Calculated properties

When CH3O on Ir(100) (slab area 1.19 × 10⁻¹⁴ cm² per cell) is calculated with r²SCAN+rVV10//rev-vdW-DF2, the E_f/adsorbate (mean) at 0.8 per nm², gas references CH4, H2O and H2 is 0.53 eV, the E_f/adsorbate (mean) at 2.5 per nm², gas references CH4, H2O and H2 is 0.54 eV, the E_f/adsorbate (mean) at 4.2 per nm², gas references CH4, H2O and H2 is 0.57 eV, the E_f/adsorbate (mean) at 5.0 per nm², gas references CH4, H2O and H2 is 0.60 eV, the E_f/adsorbate (mean) at 6.7 per nm², gas references CH4, H2O and H2 is 0.64 eV and the E_f/adsorbate (mean) at 7.6 per nm², gas references CH4, H2O and H2 is 0.76 eV.

We ran optB88-vdW//rev-vdW-DF2 on an adlayer of CH3CH(CH2)CH3 on Al-terminated Ni2Al3(10-11) (1.21 nm² cell) (remark: not checked against measurements; the surface itself rearranges; a forced packing, past saturation) and found that its average formation energy per adsorbate at a coverage of 7.4 nm⁻², relative to gas-phase CH4 and H2 is 3.76 eV.

When Al/Ru-terminated RuAl(110) with an adlayer of O atoms (slab area 1.01 × 10⁻¹⁴ cm² per cell) is calculated with RPBE//rev-vdW-DF2 (remark: not checked against measurements; the surface itself rearranges), the adsorbate formation energy averaged over the layer, 9.9 nm⁻², with the chemical potential set by O2(g) is -2.62 eV and the adsorbate formation energy averaged over the layer, 11.8 nm⁻², with the chemical potential set by O2(g) is -2.59 eV.